Simulation summary

LaZnSi in No. 194 | PBEsol | enthalpy of formation: -0.7 eV atom⁻¹
Mg2Rh2Si in P4/mbm, (100) surface, 9.1 Å film | HSE06 | electron work function: 3.6 eV
InGaSb2 in No. 21, neutral Ga vacancy defect (v_{Ga}) (site 2 of 2), 36-atom host supercell, chemical potentials taken from the elemental phases | WC (remark: doubtful: it includes the strain energy of another functional's geometry) | formation energy E_f: 0.7 eV
Fe6NiGaN2 in Fm-3m, neutral Ni vacancy, 40-atom cell | HSE06 | total spin magnetic moment of the cell: 62.92 Bohr magnetons | maximum atom-resolved spin moment: 2.707 Bohr magnetons
Heusler LiNi2Ge in Fm-3m, Co substituting for Ni, 1 in 16 | HSE06 | substitutional energy: 0.9 eV
Co5Pt4(110) surface in No. 139, 11.1 Å slab | HSE06 (remark: doubtful: the cells may be in different spin or electronic states, so their differences needn't come from the stated change) | electronic density of states near the Fermi level (within about 0.2 eV): 0.335 states/eV per atom | near-EF spin polarization: -29.79 %
ZnTiO3(001) surface in No. 2, 10.0 Å slab | r2SCAN+D3(BJ) | CBM depth below vacuum: 4.2 eV
RbK2Bi in P-6m2, Ba substituting for K (next to 3 Bi and 6 K), 1 in 12 | AM05 | computed gap between the highest occupied and lowest unoccupied levels: 0.000 eV
FePtO3 in No. 65 | PBEsol (remark: doubtful) | electronic density of states near the Fermi level (within about 0.4 eV): 0.537 states/eV per atom | near-EF spin polarization: -82.82 %
Ca3Pd2Ag in No. 123 | optB86b-vdW | electronic density of states near the Fermi level (within about 0.2 eV): 0.367 states/eV per atom
Cs2VF4(001) surface in No. 139, 7.3 Å slab | r2SCAN (remark: not the ground state) | surface energy per unit area: 0.1 J/m2
MgLaZn2In in I-4m2, (100) surface, 6.6 Å film | r2SCAN+D4+SOC (remark: doubtful) | electronic density of states near the Fermi level (within about 0.2 eV): 0.760 states/eV per atom
Ti2C in I41/amd, Ta substituting for Ti, 1 in 16 | SevenNet-0 (machine-learned potential) | substitutional energy: 0.0 eV
TaNi6In in No. 123, Ag at the Ni position (Ag_{Ni}) (next to 2 In, 8 Ni and 2 Ta), site fraction 1/24 | r2SCAN | substitutional energy: 1.3 eV
Sr2AuAsO6 in No. 12 | PBEsol | mean atomic volume: 13 Å³/atom
CaCoMnGe2 in I-4m2, (100) surface, 7.9 Å film | r2SCAN | magnetization M: 0.9 μ_B/atom
La3FeC3(100) surface in No. 63, 8.6 Å slab | r2SCAN | magnetization M: 0.4 μ_B/atom
Zr2PdGe2 in P4/mbm, (100) surface, 9.9 Å film | r2SCAN+D3(BJ)-ATM | electronic density of states near the Fermi level (within about 0.2 eV): 0.649 states/eV per atom
VCrCl4I2 in No. 12 | HSE06 (remark: not the ground state; doubtful: it includes the strain energy of another functional's geometry) | enthalpy of formation: -1.3 eV atom⁻¹
Ag3Pd3InSb in No. 44 | PET-OMAD-S (machine-learned potential) | enthalpy of formation: -0.2 eV atom⁻¹
Ba2Mg2PbGe in No. 74 | LDA | electronic density of states near the Fermi level (within about 0.4 eV): 0.242 states/eV per atom | energy relative to the composition-weighted average of BaMgPb and BaMgGe in their P4/nmm forms: 18.43 meV per atom
Ni3In in Pm-3m, Ru substituting for In, 1 in 8 | PBEsol | substitutional energy: 0.4 eV
Ti3MnRh2 in P4/mmm, neutral Ti-on-Mn antisite, 24-atom cell | LDA | electronic density of states near the Fermi level (within about 0.4 eV): 0.880 states/eV per atom
Mg3S2Se in Cc, neutral Mg vacancy (site 3 of 3), 48-atom cell | rVV10+SOC | total spin magnetic moment of the cell: 1.981 Bohr magnetons | maximum atom-resolved spin moment: 0.378 Bohr magnetons | max. abs. orbital moment on a single atom: 0.044 Bohr magnetons
ScSbS2 in No. 15 | r2SCAN | enthalpy of formation: -1.4 eV atom⁻¹
hexagonal Ga2S3, Te at the S position (Te_{S}) (site 3 of 3), site fraction 1/18 | HSE06 | substitutional energy: 1.0 eV
In3GaN4 in P-4m2, neutral N interstitial, 32-atom cell | PBEsol (remark: doubtful: the moment doesn't fit the electron count, so bands are partly filled on this k-mesh) | total spin magnetic moment of the cell: 1.222 Bohr magnetons | maximum atom-resolved spin moment: 0.275 Bohr magnetons
BaRh2F12 in No. 2, sheet, 2-layer stack | HSE06+D3(BJ) | magnetization M: 0.3 μ_B/atom
HfTiPt3 in Cmcm | r2SCAN | enthalpy of formation: -1.1 eV atom⁻¹
TiNi3Ge2 in No. 194 | r2SCAN | electronic density of states near the Fermi level (within about 0.4 eV): 0.681 states/eV per atom
LiCa4B3N6 in No. 229 | r2SCAN | computed maximum bandgap in the neighbourhood of the Fermi energy: 2.714 eV | computed gap between the highest occupied and lowest unoccupied levels: 2.714 eV
Sc2Te3 in No. 12, neutral Te vacancy defect (v_{Te}) (site 2 of 2), 30-atom supercell | LDA | computed maximum bandgap in the neighbourhood of the Fermi energy: 0.353 eV | computed gap between the highest occupied and lowest unoccupied levels: 0.000 eV